{"compound": "Sr₃As₄", "space_group": "Fdd2", "system": "(010) surface, 13.3 Å film", "method": "PBE+D3(BJ)", "valence band maximum below the vacuum level [eV]": 3.36}
{"compound": "AlGa₂As₂Sb", "space_group": "Pmn2₁", "system": "(100) surface, 6.2 Å film", "method": "GGA-PBEsol", "valence band maximum below the vacuum level [eV]": 4.99}